{"formula": "Ti₂BiAgO₆", "sg": "R3", "xc": "HSE06", "calculated energy band gap [eV]": 3.49}
{"formula": "GePoO₄", "sg": "I4₁/a", "xc": "HSE06", "calculated energy band gap [eV]": 4.39}
{"formula": "BiBr₃", "sg": "R3̄c", "xc": "r²SCAN", "calculated energy band gap [eV]": 2.10}
{"formula": "AlSbAs₂", "sg": "Pnma", "xc": "HSE06", "calculated energy band gap [eV]": 0.93}
{"formula": "Zn₂RbSb₂", "sg": "I4/mmm", "xc": "r²SCAN", "calculated energy band gap [eV]": 0.00}
{"formula": "Au₂BaO₄", "sg": "I4₁/a", "xc": "r²SCANh", "calculated energy band gap [eV]": 2.76}
{"formula": "AlInP₂", "sg": "Pna2₁", "xc": "HSEsol", "calculated energy band gap [eV]": 2.44, "experiment": "Al0.5In0.5P (alloy, F-43m): smallest direct gap 2.61 eV (film, 6e+17 carriers per cm³, p-type cladding layer in laser structure, photoreflectance)"}
{"formula": "LiNaKP₇", "sg": "Pbca", "xc": "r²SCAN", "calculated energy band gap [eV]": 2.63}
{"formula": "V₄Ta₂O₉", "sg": "P3c1", "xc": "r²SCANh", "calculated energy band gap [eV]": 1.61}
{"formula": "NaBC5", "sg": "P-6m2", "xc": "HSE06", "calculated energy band gap [eV]": 0.64}
{"formula": "Ga₂Zn₂O₅", "sg": "Cmcm", "xc": "HSE06", "calculated energy band gap [eV]": 2.91}
{"formula": "Mn₄RbO₈", "sg": "P2/m", "xc": "HSE06", "calculated energy band gap [eV]": 2.03}
{"formula": "Al₂BeSiO₆", "sg": "P1̄", "xc": "HSE06", "calculated energy band gap [eV]": 7.28}
{"formula": "Zn4ZrTi3N8", "sg": "P3m1", "xc": "r²SCANh", "calculated energy band gap [eV]": 2.19}
{"formula": "In₄Te₇Se₃", "sg": "Pm", "xc": "G0W0 with spin-orbit coupling", "calculated energy band gap [eV]": 1.65}
{"formula": "Zn₂MgAs₂", "sg": "Ibca", "xc": "HSE06", "calculated energy band gap [eV]": 0.59}
{"formula": "Tl₂GeCl₆", "sg": "Fm3̄m", "case": "start: r²SCAN", "xc": "GW (G0W0 from r²SCAN)", "calculated energy band gap [eV]": 3.98}
{"formula": "GaGe₂Si₄As", "sg": "I4̄2m", "xc": "HSE06", "calculated energy band gap [eV]": 1.00}
{"formula": "Ga₄Ru", "sg": "Im3̄m", "xc": "HSE06", "calculated energy band gap [eV]": 0.00}
{"formula": "TiMn₂O₆", "sg": "Cm", "xc": "r²SCAN+U", "calculated energy band gap [eV]": 1.48}
{"formula": "WNbLiO₆", "sg": "R3", "xc": "HSE06", "calculated energy band gap [eV]": 4.45}
{"formula": "tetragonal AgI", "xc": "HSE06", "calculated energy band gap [eV]": 2.38, "experiment": "AgI (phase not stated): band gap 2.8 eV (direct)"}
{"formula": "Zn₃Si₄H₄Br₆", "sg": "P3̄m1", "xc": "HSE06", "calculated energy band gap [eV]": 2.11}
{"formula": "AlAuTe₂", "sg": "I4̄2d", "xc": "HSE06", "calculated energy band gap [eV]": 1.19}